Simulation summary

Task: estimate the HSE06-D3(BJ)//r2SCAN+rVV10 result for the reaction SiH2* → SiH* + H* (decomposition of an adsorbed fragment; the group's H moves to a surface Si atom that is two bonds from its site) bridging the two atoms of one dimer (Si and Si) on otherwise clean Si(001)-2×1 with in-plane strain ε∥ = −1.5% (2.29 nm² cell) (remark: not checked against measurements; the path was followed in a higher electronic state).
Answer: energy change of the reaction 0.16 eV

Task: estimate the HSE06 on r2SCAN geometries result for an O atom (neighbours Zn at 1.99 Å (which has 4 O), Zn at 2.01 Å (4 O), Zn at 2.02 Å (3 O), In at 2.16 Å (6 O); 2.89 Å from the defect) at an O vacancy (charge +1; the missing O was bonded to 1 In and 2 Zn; nearest metals Zn at 1.7 Å, Zn at 1.9 Å, In at 2.4 Å, In at 3.4 Å and Zn at 3.6 Å) in In-Zn-O in the amorphous phase (In:Zn at. ratio 1:1) (remark: not checked against measurements; a learned potential made the glass; it may ionize in a larger cell; this form is never the stable one in HSE06).
Answer: contact hyperfine parameter for O-17 -31.8 MHz, principal ¹⁷O hyperfine coupling constant of smallest magnitude -25.9 MHz, intermediate-magnitude principal value of the ¹⁷O hyperfine tensor -26.1 MHz and principal value of A(¹⁷O) with the largest magnitude -43.3 MHz

Task: estimate the PBEsol on r2SCAN geometries result for interstitial Al in amorphous Ru<sub>80</sub>P<sub>20</sub> (relaxed from the largest voids, mean over sites) (remark: not checked against measurements; a learned potential made the glass).
Answer: solution energy relative to bulk Al -0.59 eV

Q: What does PBEsol + Boltzmann transport with a constant mean free path give for Ca<sub>2</sub>N (space group R-3m) (r2SCAN structure) (remark: the same calculation in r2SCAN missed its lab check; without dispersion, so weakly bound layers or chains may lie too far apart; so anisotropic that a polycrystal's value can lie far from the mean)?
A: The single-band carrier concentration at 295 K from the absolute value of the mean R<sub>H</sub> is 2.02 ×10²² cm⁻³ and the Hall mobility at 295 K divided by the mean free path in nm is 0.955 cm²/Vs.